Calculated properties

## CaCu4As2 in R-3m, +2.4% shear strain between [11-20] and [1-100]
DFT (PBEsol) results
electronic density of states near the Fermi level (within about 0.2 eV): 0.216 states/eV per atom
strain energy per atom: 1.437 meV atom⁻¹
shearing stress (τ): 1.226 GPa

## ZrV2N in Cmmm
WC results
electronic density of states near the Fermi level (within about 0.2 eV): 1.090 states/eV per atom
Fermi velocity averaged over the Fermi surface: 2.041 10⁵ m/s